Simulation summary

PBE0-D3(BJ) predicts that the gas-phase reaction Mg(SMe)2 → Mg(SMe) + SMe has an interatomic distance from magnesium to the sulfur atom of the leaving ligand in the reactant of 2.284 Å, a sum of Wiberg-Mayer bond orders to the leaving ligand of 0.48, a reciprocal of the compliance constant of the bond that breaks of 164 N/m, a net Bader charge on the leaving group in the reactant of -0.79 e and a ΔE_elec for dissociation into unrelaxed fragments of 307 kJ mol⁻¹.